Computed values

1. amorphous InGaZnO4 of low density (4.75 g/cm³), O atom (bonded to 2 In and 1 Ga; 2.93 Å from the defect) at interstitial H (charge -1; as H on metal; nearest metals In at 1.9 Å, In at 1.9 Å, Ga at 3.2 Å, Ga at 3.2 Å and Zn at 3.3 Å): LAK on r²SCAN geometries (remark: such values missed their lab check; a learned potential made the glass; usually not the lowest form at this charge; includes a lasting rearrangement of the glass; the sign means little, as η is near 1) C_Q(¹⁷O) 4.46 MHz